{"formula": "Ir-Mn-Al compound Ir2MnAl", "sg": "P4/mmm", "xc": "r2SCAN + SOC", "MAE per unit volume [MJ/m³]": 2.42, "magnetocrystalline anisotropy energy [meV per magnetic atom]": 0.83}
{"formula": "SbP5", "sg": "Cm", "xc": "r2SCAN+rVV10", "F_vib including zero-point energy at 298 K [meV atom⁻¹]": 3}
{"formula": "double perovskite Ba2InNbO6", "case": "indium antisite on the barium site (In_Ba)", "xc": "r2SCAN with HSE06 band edges", "PL FWHM (300 K, hole capture, initial charge 0) [eV]": 0.70}
{"formula": "Zr2PtGe2 (zirconium platinum germanide)", "sg": "P4/mbm", "xc": "r2SCAN", "EFG asymmetry (Zr)": 0.18, "EFG Vzz (Pt) [×10²¹ V/m²]": -10.4, "EFG asymmetry (Pt)": 0.00}
{"formula": "CuS(0001) on a Hf2N2S(0001) substrate", "xc": "r2SCAN+rVV10", "remark": "this method failed a lab check: work of separation", "W_sep [J m-2]": 1.40}
{"formula": "InCrVF6", "sg": "P312", "xc": "r2SCAN+U", "rms thermal displacement of In atoms parallel to c at 298 K [Å]": 0.175, "In RMS displacement ⊥ c at 298 K [Å]": 0.172, "rms thermal displacement of Cr atoms parallel to c at 298 K [Å]": 0.139, "Cr RMS displacement ⊥ c at 298 K [Å]": 0.103, "rms thermal displacement of V atoms parallel to c at 298 K [Å]": 0.143, "V RMS displacement ⊥ c at 298 K [Å]": 0.104}
{"formula": "Y2BeO4 (yttrium beryllium oxide)", "sg": "Pnma", "case": "conduction electrons", "xc": "r2SCAN + SOC", "Seebeck coefficient S at T = 600 K and doping concentration 1e+21 cm⁻³ [μV K⁻¹]": -45}
{"formula": "rhombohedral InSe(0001) on a BaCu2S2(101) substrate", "xc": "r2SCAN+rVV10", "W_sep [J m-2]": 0.35, "smallest cross-interface atomic separation [Å]": 2.41, "interface dipole potential [eV]": -0.08}
{"formula": "NbAs(001) on a TiNiSn(110) substrate", "xc": "r2SCAN+rVV10", "remark": "this method failed a lab check: work of separation", "W_sep [J m-2]": 1.95}
{"formula": "Mn-Ru-Ga compound MnRu3Ga2", "sg": "Cmmm", "xc": "r2SCAN + SOC", "MAE per unit volume [MJ/m³]": 0.27, "magnetocrystalline anisotropy energy [meV per magnetic atom]": 0.14, "μ₀H_K [T]": 1.9, "magnetic hardness parameter √(K/(μ₀M_s²))": 1.61, "upper limit of the energy product [kJ/m³]": 26}
{"formula": "Ba3CaGe2", "sg": "Ibam", "xc": "r2SCAN + SOC", "remark": "The undoped crystal's own electrons and holes change the coefficient by 10 μV/K or more up to 10¹⁸ per cm³ at 300 K, up to 10¹⁹ at 600 K and up to 10²⁰ at 900 K, and the second set's often at heavier doping and lower temperature too. Those values, of which some even have their sign reversed, hang on the gap, and on giving electrons and holes the same relaxation time. r2SCAN usually makes a gap too narrow. HSE06 gives these bands a gap of 0.33 eV", "undoped thermopower at 300 K with ∇T along b [μV K⁻¹]": 6, "undoped thermopower at 900 K with ∇T along b [μV K⁻¹]": 59}
{"formula": "PtCu2Zn8", "sg": "Imm2", "xc": "r2SCAN", "EFG Vzz (Pt) [×10²¹ V/m²]": -8.28, "EFG asymmetry (Pt)": 0.41}
{"formula": "Ba2LuBiO6 (barium lutetium bismuth oxide)", "sg": "R-3", "case": "hole carriers", "xc": "HSE06 + SOC", "Seebeck coefficient S at T = 600 K and doping concentration 1e+18 cm⁻³ [μV K⁻¹]": 798, "Seebeck coefficient S at T = 600 K and doping concentration 1e+19 cm⁻³ [μV K⁻¹]": 600, "Seebeck coefficient S at T = 600 K and doping concentration 1e+20 cm⁻³ [μV K⁻¹]": 402, "Seebeck coefficient S at T = 600 K and doping concentration 1e+21 cm⁻³ [μV K⁻¹]": 211}
{"formula": "Mg3MoN4 (magnesium molybdenum nitride)", "sg": "Pmn21", "case": "neutral molybdenum monovacancy (V_Mo), Mo-rich conditions", "xc": "r2SCAN", "unrelaxed defect formation energy [eV]": 15.16}
{"formula": "Ba2MgSi2O7", "sg": "C2/c", "case": "O vacancy, site 8f at 0.2 0.16 0.77, in the growth that favours it most", "xc": "r2SCAN with HSE06 band edges", "remark": "further charges may be stable", "formation energy with the Fermi level at midgap [eV]": 0.90}
{"formula": "PdIrSe4 (palladium iridium selenide)", "sg": "P2/m", "xc": "r2SCAN+rVV10", "EFG Vzz (Ir) [×10²¹ V/m²]": 11.0, "EFG asymmetry (Ir)": 0.17, "size of the Ir NMR quadrupolar coupling CQ [MHz]": 216, "highest Ir NQR frequency [MHz]": 109}
{"formula": "Nb-V-Pd compound NbVPd2", "sg": "P4/mmm", "xc": "r2SCAN + SOC", "MAE per unit volume [MJ/m³]": 0.24, "magnetocrystalline anisotropy energy [meV per magnetic atom]": 0.092}
{"formula": "LiTi3Se6 (lithium titanium selenide)", "sg": "P-3m1", "xc": "r2SCAN", "Curie temperature [K]": 69, "bandwidth of the spin-wave dispersion [meV]": 404}
{"formula": "Hf7ZrO16 (hafnium zirconium oxide)", "sg": "P1", "case": "fluorine incorporated on the oxygen sublattice (F_O), Wyckoff position 1a at (0.19, 0.55, 0.4), chemical potentials most favourable to the defect", "xc": "r2SCAN with HSE06 band edges", "formation energy in the 0 charge state with the Fermi level at the valence band maximum [eV]": 0.95}
{"formula": "Mg-Ir-Zn compound Mg2Ir2Zn", "sg": "Immm", "xc": "r2SCAN", "size of the Ir NMR quadrupolar coupling CQ [MHz]": 563, "highest Ir NQR frequency [MHz]": 299}
{"formula": "Tl2MnSnSe4 (thallium manganese tin selenide)", "sg": "I-42m", "xc": "r2SCAN + SOC", "orbital magnetic moment of manganese with spins along the a axis [Bohr magnetons]": 0.015, "mL(Mn) with the spin axis along [0 1 −0.12] [Bohr magnetons]": 0.015}
{"formula": "CuNb13O33 (copper niobium oxide)", "sg": "C2/m", "xc": "HSE06 + SOC", "900 K intrinsic carrier concentration [cm^-3]": 1.2e+15}
{"formula": "Pb2(BO3)Br", "sg": "P321", "case": "at 300 K", "xc": "r2SCAN", "frequency at which the normalised accumulated lattice thermal conductivity reaches 90% [cm-1]": 182}
{"formula": "Ba3Hf2O7", "sg": "I4/mmm", "case": "Al on Hf's site, in the growth that favours it most", "xc": "r2SCAN with HSE06 band edges", "remark": "further charges may be stable", "formation energy in the 0 charge state with the Fermi level at the valence band maximum [eV]": 1.48, "formation energy in the -1 charge state with the Fermi level at the valence band maximum [eV]": 2.62}